{"formula": "amorphous Ga-Zn oxide (Ga:Zn = 5:1)", "case": "O atom (of those within 4 Å) whose 1s level changes most at interstitial H (charge -1)", "xc": "LAK ΔSCF on r2SCAN geometries", "remark": "not checked against measurements; a learned potential made the glass; without the cell's charged background, about 0.2 eV higher per unit of positive charge; some sites include a lasting rearrangement of the glass; most sites probably have a lower form", "mean O 1s core-level binding-energy shift over 32 sites (relative to the O mean in the defect-free film) [eV]": -0.49, "shift in O 1s core-electron binding energy (ΔCEBE) from the O average of the film without defects, minimum of 32 sites [eV]": -1.40, "XPS binding-energy shift of O 1s from the oxygen average in the defect-free film (highest value among 32 sites) [eV]": 0.81, "mean O 1s binding-energy shift of the 8 sites coordinated by 2 Ga and 1 Zn, referenced to the mean for O in the defect-free film [eV]": -0.75, "mean O 1s core-level binding-energy shift over the 18 sites bonded to 3 Ga (relative to the O mean in the defect-free film) [eV]": -0.35, "mean O 1s binding-energy shift of the 4 sites coordinated by 3 Ga and 1 Zn, referenced to the mean for O in the defect-free film [eV]": -0.28}
{"formula": "isolated Cu adatom at the A step of stepped Re(0001) (square microfacet)", "xc": "transition-state theory on r2SCAN+rVV10", "remark": "this method missed its lab check on barriers", "hop frequency per pathway for crossing the descending step at 25 °C [s⁻¹]": 1.2e+06, "hop frequency per pathway for crossing the descending step at 100 °C [s⁻¹]": 2.2e+07, "hop frequency per pathway for crossing the descending step at 250 °C [s⁻¹]": 6.1e+08, "hop frequency per pathway for crossing the descending step at 400 °C [s⁻¹]": 3.9e+09}
{"formula": "an adatom of Fe on free-standing monolayer 2H-MoSe2", "xc": "dielectric-dependent range-separated hybrid r2SCAN", "remark": "the same atoms are lower as another defect; such values missed their lab check", "E(0/1-) - E_VBM [eV]": 2.19, "E_CBM - E(0/1-) [eV]": 0.25, "(0/-1) transition level referenced to vacuum [eV]": -3.80}
{"formula": "(Ca, Ge)-codoped w-GaN with Ca on 12.5% and Ge on 12.5% of cation sites", "case": "zero stress, one Ga₃₆Ca₆Ge₆N₄₈ special quasirandom structure (SQS)", "xc": "DFT (PBEsol)", "remark": "not checked against measurements", "electromechanical coupling coefficient k_t² [%]": 2.3}